Simulation summary

We ran r2SCAN+D3(BJ) on Vac_La (q = 0) (next to 3 S and 3 Se) in La8GeSe4S3 [R-3m] (32-atom cell) and found that its density of states within about 0.4 eV of the Fermi level is 0.455 states/eV per atom. We ran HISS on Ga substituting for Au (site 2 of 3) in Au5Cu6Zn [Immm] (1 in 15) and found that its density of states within about 0.4 eV of the Fermi level is 0.222 states/eV per atom.